Computed values

4H-SiC [P63mc], Mg on Si's site next to S on C's site, 4H polytype, charge 0, on the Si site with 4 C at 1.88 to 1.89 Å and the C site with 4 Si at 1.89 Å | r²SCAN (remark: such values missed their lab check) | initial-state Si 2p core-level binding energy shift relative to the pristine crystal for an atom 4.4 Å from the defect center: 0.40 eV
zirconium silicate [I4₁/amd, no. 141], P–H defect pair (P_Si–Hᵢ), charge -2 | r²SCAN (remark: such values missed their lab check) | initial-state EB(defective) − EB(pristine) for Si 2p, averaged over 2 atoms 3.0 Å from the defect center: -0.45 eV | initial-state O 1s core-level binding energy shift relative to the pristine crystal for an atom 3.1 Å from the defect center: -0.83 eV | initial-state O 1s core-level binding energy shift relative to the pristine crystal for an atom 3.2 Å from the defect center: -0.46 eV | initial-state O 1s core-level binding energy shift relative to the pristine crystal for an atom 3.3 Å from the defect center: -0.67 eV | initial-state O 1s core-level binding energy shift relative to the pristine crystal for an atom 3.4 Å from the defect center: -0.72 eV | initial-state O 1s core-level binding energy shift relative to the pristine crystal for an atom 4.7 Å from the defect center: -0.93 eV